- Sr2CaO3 (P-3m1): LDA electron band mass 0.51 m0
- ZnCdMgTe3 (R3m): AM05 electron band mass 0.11 m0
- LuRbO2 (P63/mmc): r²SCAN electron band mass 0.58 m0
- Ga5InP4As2 (P3m1): MS0 electron band mass 0.09 m0
- BiSbNb2O8 (I-4): r2SCAN+D3(BJ)-ATM electron band mass 0.94 m0
- Cd2PbS2Se (Cmc21): OFR2 electron band mass 0.68 m0
- Hg3PbS4 (I-42m): r²SCAN electron band mass 0.82 m0
- AuInI2 (C2/m): TPSS electron band mass 0.44 m0
- Ga2ZnO4 (Imma): r²SCAN electron band mass 0.25 m0
- Al4NP3 (R3m): PBEsol electron band mass 0.18 m0
- Hg3SbI3 (Pm): mTASK electron band mass 0.09 m0
- AlNaAsH (P63mc): r²SCAN electron band mass 0.34 m0